Calculated properties

According to transition-state theory on HSE06-D3(BJ)//r2SCAN+rVV10, the reaction O-H* + Hf(NMe2)4 → O-Hf(NMe2)3* + HNMe2 (Hf(NMe2)4 = tetrakis(dimethylamido)hafnium) at a full inhibitor layer of butylphosphonic acid (bound by BuPO3H2 + OH* → PC4H10O3* + H2O; 3.4 per nm²) on amorphous TiO2 film surface with an areal OH density of 4.1/nm² (surface cell area 1.46 nm², p = 10 Pa) (remark: not checked against measurements; from a constrained structure, not a true saddle; one patch of a glass that a learned potential made; with estimated vibrations) has a log10 k_fwd (k_fwd in s⁻¹, adsorbed reactant) at 250 °C of -53.6. At the transition-state theory on rev-vdW-DF2//r2SCAN+rVV10 level, the reaction Ta(NMe2)5 → Ta(NMe2)4* + NMe2* (Ta(NMe2)5 = pentakis(dimethylamido)tantalum) at a full inhibitor layer of butanethiol (bound by BuSH → C4H9S* + ½ H2; 5.7 per nm²) on clean Ru(0001) surface (surface cell area 1.57 nm², p = 10 Pa) (remark: not checked against measurements; a surface atom is drawn up, over an unknown barrier; from a constrained structure, not a true saddle; the top may be a constrained point on the way into the layer; with estimated vibrations) shows a log10 k_fwd (k_fwd in s⁻¹, adsorbed reactant) at 250 °C of -55.5. According to transition-state theory on optB88-vdW//r2SCAN+rVV10, the reaction MoCl5 → MoCl4* + Cl* at a full inhibitor layer of butanal (bound by butanal → C4H7O* + ½ H2; 5.6 per nm²) on bare TiN(100) surface (surface cell area 1.78 nm², p = 10 Pa) (remark: not checked against measurements; each molecule is taken to wait as the bound ion; from a constrained structure, not a true saddle; the adsorbed precursor is ionized, so this holds only at about one per cell; the inhibitors move aside, over an unknown barrier; the top may be a constrained point on the way into the layer; with estimated vibrations) has a log10 k_fwd (k_fwd in s⁻¹, adsorbed reactant) at 400 °C of 6.0. At the transition-state theory on rev-vdW-DF2//r2SCAN+rVV10 level, the reaction MoO2Cl2 → MoO2Cl* + Cl* at a full inhibitor layer of acetic acid (bound by AcOH + OH* → C2H3O2* + H2O; 5.7 per nm²) on (0001) surface of wurtzite CoO bearing 5.7 bridging OH groups per square nanometre, representing cobalt native oxide (surface cell area 1.40 nm², p = 10 Pa) (remark: not checked against measurements; from a constrained structure, not a true saddle; its electronic state is in doubt; this method nearly closes the oxide's gap; with estimated vibrations) shows a log10 k_fwd (k_fwd in s⁻¹, adsorbed reactant) at 400 °C of 0.2. At the transition-state theory on rev-vdW-DF2//r2SCAN+rVV10 level, the reaction [C5HF6O2]* + HfCl4 → Cl* + [C5HF6O2]HfCl3 at a full inhibitor layer of hexafluoroacetylacetone (enol) (bound by Hhfac + NH2* → C5HO2F6* + NH3; 1.7 per nm²) on amorphous Si3N4 with surface densities of 4.3 NH2 and 4.3 NH per nm² (surface cell area 1.16 nm², p = 10 Pa) (remark: not checked against measurements; its edge-sharing tetrahedra may be unusually reactive; one patch of a glass that a learned potential made; the slab has a lower form; with estimated vibrations) shows a log10 k_fwd (k_fwd in s⁻¹, adsorbed reactant) at 250 °C of -1.9. According to transition-state theory on optB88-vdW//r2SCAN+rVV10, the reaction O-[C3H9Si]* + HfCp2Me2 → O-Hf(C5H5)2Me* + [C3H9Si]Me (HfCp2Me2 = bis(cyclopentadienyl)dimethylhafnium) at a full inhibitor layer of (dimethylamino)trimethylsilane (bound by SiMe3(NMe2) + H* → SiC3H9* + C2H7N; 2.5 per nm²), less one molecule per cell, on amorphous HfO2 film surface with an areal OH density of 6.7/nm² (surface cell area 1.19 nm², p = 10 Pa) (remark: not checked against measurements; a higher saddle may lie on the way; an unconfirmed saddle; one patch of a glass that a learned potential made; with estimated vibrations) has a log10 k_fwd (k_fwd in s⁻¹, adsorbed reactant) at 250 °C of -21.6. At the transition-state theory on HSE06-D3(BJ)//r2SCAN+rVV10 level, the reaction Mo(CO)6 → Mo(CO)5* + CO at a full inhibitor layer of HCOOH (bound by HCOOH + OH* → CHO2* + H2O; 4.1 per nm²) on amorphous SiO2 with 4.1 OH per nm² (1.45 nm² cell, gas at 10 Pa) (remark: not checked against measurements; an unconfirmed saddle; one patch of a glass that a learned potential made; the slab has a lower form; with estimated vibrations) shows a log10 k_fwd (k_fwd in s⁻¹, adsorbed reactant) at 250 °C of -0.9. According to transition-state theory on optB88-vdW//r2SCAN+rVV10, the reaction Hf(NMe2)4 → Hf(NMe2)3* + NMe2* (Hf(NMe2)4 = tetrakis(dimethylamido)hafnium) at a full inhibitor layer of butanal (bound by butanal → C4H7O* + ½ H2; 4.0 per nm²), less one molecule per cell, on clean W(110) surface (surface cell area 1.48 nm², p = 10 Pa) (remark: not checked against measurements; with estimated vibrations) has a log10 k_fwd (k_fwd in s⁻¹, adsorbed reactant) at 250 °C of 3.4. According to transition-state theory on HSE06-D3(BJ)//r2SCAN+rVV10, the reaction O-[C4H12NSi]* + Hf(NMe2)4 → O-Hf(NMe2)3* + [C4H12NSi]NMe2 (Hf(NMe2)4 = tetrakis(dimethylamido)hafnium) at a full inhibitor layer of bis(dimethylamino)dimethylsilane (bound by SiMe2(NMe2)2 + H* → SiC4H12N* + C2H7N; 3.1 per nm²), less one molecule per cell, on amorphous Ta2O5 with 4.7 OH per nm² (1.27 nm² cell, gas at 10 Pa) (remark: not checked against measurements; from a constrained structure, not a true saddle; one patch of a glass that a learned potential made; other bonds change too; the slab has a lower form; the true top may be higher; with estimated vibrations) has a log10 k_fwd (k_fwd in s⁻¹, adsorbed reactant) at 250 °C of -8.6. According to transition-state theory on rev-vdW-DF2//r2SCAN+rVV10, the reaction [C4H7O]* + Hf(NMe2)4 → NMe2* + [C4H7O]Hf(NMe2)3* (Hf(NMe2)4 = tetrakis(dimethylamido)hafnium) at a full inhibitor layer of butanal (bound by butanal → C4H7O* + ½ H2; 5.9 per nm²), less one molecule per cell, on clean Mo(110) surface (surface cell area 1.54 nm², p = 10 Pa) (remark: not checked against measurements; from a constrained structure, not a true saddle; with estimated vibrations) has a log10 k_fwd (k_fwd in s⁻¹, adsorbed reactant) at 250 °C of -30.8. At the transition-state theory on optB88-vdW//r2SCAN+rVV10 level, the reaction Mo(NtBu)2(NMe2)2 → Mo(NtBu)2(NMe2)* + NMe2* (with further changes of bonds; Mo(NtBu)2(NMe2)2 = bis(tert-butylimido)bis(dimethylamido)molybdenum) on Cu2O(100) surface bearing 5.6 bridging OH groups per nm², representing the native oxide of copper (surface cell area 1.43 nm², p = 10 Pa) (remark: r2SCAN+rVV10 missed its lab check on sticking probabilities; a lower path may exist; with estimated vibrations) shows a log10 k_fwd (k_fwd in s⁻¹, adsorbed reactant) at 250 °C of 0.7. At the transition-state theory on HSE06-D3(BJ)//r2SCAN+rVV10 level, the reaction O-[C3H9Si]* + AlMe2(OiPr) → O-AlMe(OiPr)* + [C3H9Si]Me (AlMe2(OiPr) = isopropoxodimethylaluminium) at a full inhibitor layer of (dimethylamino)trimethylsilane (bound by SiMe3(NMe2) + H* → SiC3H9* + C2H7N; 2.7 per nm²), less one molecule per cell, on amorphous Al2O3 with 7.2 OH per nm² (1.11 nm² cell, gas at 10 Pa) (remark: not checked against measurements; a higher saddle may lie on the way; one patch of a glass that a learned potential made; the slab has a lower form; with estimated vibrations) shows a log10 k_fwd (k_fwd in s⁻¹, adsorbed reactant) at 250 °C of -6.3. At the transition-state theory on ωB97M-V//r2SCAN+rVV10 level, the reaction O-H* + Hf(NMe2)4 → O-Hf(NMe2)3* + HNMe2 (Hf(NMe2)4 = tetrakis(dimethylamido)hafnium) at a full inhibitor layer of bis(dimethylamino)dimethylsilane (bound by SiMe2(NMe2)2 + H* → SiC4H12N* + C2H7N; 2.3 per nm²) on hydroxylated monoclinic ZrO2(-111) facet bearing 4.5 bridging OH groups per square nanometer (surface cell area 1.33 nm², p = 10 Pa) (remark: not checked against measurements; from a constrained structure, not a true saddle; the reference layer relaxed to a lower form; with estimated vibrations) shows a log10 k_fwd (k_fwd in s⁻¹, adsorbed reactant) at 250 °C of -42.2. At the transition-state theory on optB88-vdW//r2SCAN+rVV10 level, the reaction [C4H9S]* + AlMe2(OiPr) → Me* + [C4H9S]AlMe(OiPr) (AlMe2(OiPr) = isopropoxodimethylaluminium) at a full inhibitor layer of butanethiol (bound by BuSH → C4H9S* + ½ H2; 6.1 per nm²) on clean Cu(111) surface (surface cell area 1.48 nm², p = 10 Pa) (remark: not checked against measurements; from a constrained structure, not a true saddle; with estimated vibrations) shows a log10 k_fwd (k_fwd in s⁻¹, adsorbed reactant) at 250 °C of -23.8. According to transition-state theory on rev-vdW-DF2//r2SCAN+rVV10, the reaction Hf(NMe2)4 → Hf(NMe2)3* + NMe2* (Hf(NMe2)4 = tetrakis(dimethylamido)hafnium) at a full inhibitor layer of 3-hexyne (bound by hexyne → C6H9* + ½ H2; 3.0 per nm²), less one molecule per cell, on clean Pt(111) surface (surface cell area 1.67 nm², p = 10 Pa) (remark: not checked against measurements; an unconfirmed saddle; with estimated vibrations) has a log10 k_fwd (k_fwd in s⁻¹, adsorbed reactant) at 250 °C of -10.0. At the transition-state theory on optB88-vdW//r2SCAN+rVV10 level, the reaction [C6H5N]H* + MoO2Cl2 → [C6H5N]MoO2Cl* + HCl at a full inhibitor layer of aniline (bound by aniline + OH* → C6H6N* + H2O; 2.7 per nm²), less one molecule per cell, on OH-terminated a-MoO3 (4.1 OH/nm²) as a model for molybdenum native oxide (surface cell area 1.46 nm², p = 10 Pa) (remark: not checked against measurements; a structure isn't fully relaxed; from a constrained structure, not a true saddle; one patch of a glass that a learned potential made; with estimated vibrations) shows a log10 k_fwd (k_fwd in s⁻¹, adsorbed reactant) at 400 °C of 0.8.